Computed values

Formula & Space group & Case & Method & Remark & Static k value & lab value \\
\hline
Mg4CdZnO6 & C2/m & - & PBEsol & - & 16.6 & - \\
PbSn2ZnSeS3 & Cm & - & PBEsol & doubtful & 41.9 & - \\
CaSrBa₂C₄O₁₂ & Pm, monoclinic & - & r²SCAN & - & 8.7 & - \\
Sc₃RbK₂Te₆ & Cm, monoclinic & - & PBEsol & doubtful & 16.5 & - \\
InZn₃ScO₆ & R3m, rhombohedral & at 4 GPa & PBEsol & - & 12.3 & - \\
Sr₄SeTe₃ & Cmmm, orthorhombic & - & PBEsol & - & 11.9 & - \\
ZnNaKTe₂ & I4̄m2, tetragonal & - & r²SCAN & - & 18.9 & - \\
ZnMgTe₂ & Pmc2₁, orthorhombic & - & r²SCAN+D3(BJ)-ATM & - & 8.6 & - \\
IrSbP & P2₁/c, monoclinic & - & r²SCAN & doubtful & 24.6 & - \\
ZrSi₃C₄ & Amm2, orthorhombic & - & PBEsol & - & 15.7 & - \\
CdS & P42/mnm & -3.6% uniaxial strain along [110], other dimensions held & r²SCAN+D4 & - & 8.2 & unstrained CdS (P63mc): static permittivity = 9.53 (300 K, for longitudinal acoustic mode) \\
AgCNS & C2/c, monoclinic & +4.5% shear, axes [010] and [100] & r²SCAN & doubtful: it relaxed to a cell whose proportions differ from the given one's by over 8% & 10.7 & - \\